Q: What does r2SCAN meta-GGA give for the Mo-Fe-Cu compound MoFe₄Cu (space group F4̄3m)?
A: The unscreened plasma energy of free electrons is 2.75 eV, the lowest plasmon is 11.48 eV, the sunlight absorbed by an opaque piece is 38 %, the daylight through a 10 nm film is 16 % and the mean interband ε2 from 800 to 2500 nm is 58.

Task: estimate the r2SCAN meta-GGA result for NiPdGe2 (space group P21/m).
Answer: absorption of a small sphere in water (400 to 700 nm) 13 μm²/μm³ and absorption of a small sphere in water (700 to 1350 nm) 5.5 μm²/μm³